Ag2S in P4_32_12, (100) face, 4.5 Å film by LDA (remark: doubtful: it includes the strain energy of another functional's geometry) -> surface energy per unit area 0.54 J/m2
MnP-type CrAs, (100) face, 8.4 Å film by CHGNet 0.3.0 (machine-learned potential) (remark: doubtful: the cells may differ in a second way, such as a distortion that only some of them made, so their differences needn't come from the stated change) -> surface energy per unit area 0.96 J/m2